Simulation summary

Compound; Symmetry; System; Method; Remark; Result
LuAu₄; I4/m; (101) face, 10.5 Å thin film; WC; doubtful: it includes the strain energy of another functional's geometry; surface energy per unit area 1.5 J m⁻²
BaAg₂AlSe₄; I222; -; r2SCAN+SOC; doubtful: it includes the strain energy of another functional's geometry; formation enthalpy -1.0 eV/atom
CrRh2; Cmcm; (010) surface, 13.7 Å film; r2SCAN; -; surface energy per unit area 3.0 J m⁻²
LaBiO₃; R-3; (10-11) face, 10.2 Å thin film; MS0; -; calculated minimum direct energy gap 3.033 eV
Ti3MoWRh; I4/mmm; -; PET-OMat-S (machine-learned potential); -; incompressibility 179 GPa
ScMo2Al2In2; Imm2; -; PBEsol; -; "polycrystalline longitudinal sound velocity 5.775 km s⁻¹; polycrystalline shear wave velocity 3.236 km s⁻¹; ΘD (elastic) 409.4 K"
CoOsF₆; R-3; -; CHGNet 0.3.0 (machine-learned potential); -; wavenumber of the lowest-lying optical phonon at the Brillouin zone centre (negative if imaginary) -62.14 cm-1
Fr2PoCl4Br2; I4/mmm; (100) surface, 7.7 Å film; MS1; -; ionisation energy 6.9 eV
BeCd4S5; I-4; -; LDA; -; "calculated largest gap near EF 1.320 eV; calculated energy gap between occupied and unoccupied states 1.320 eV"
Ca₃Pd₂In₃Ge; P-62m; -; SevenNet-0 (machine-learned potential); -; wavenumber of the lowest-lying optical phonon at the Brillouin zone centre (negative if imaginary) 61.35 cm-1
M'-type lutetium tantalate; -; strontium dopant on a lutetium site, substituted fraction x = 1/4; r2SCAN; -; "net spin magnetisation per cell 1 μ_B; largest atomic spin magnetic moment 0.093 μ_B"
SrIrPdGa₂; P4/nmm; (100) face, 8.7 Å thin film; PBEsol; doubtful; density of states within about 0.2 eV of the Fermi energy 0.459 states/eV per atom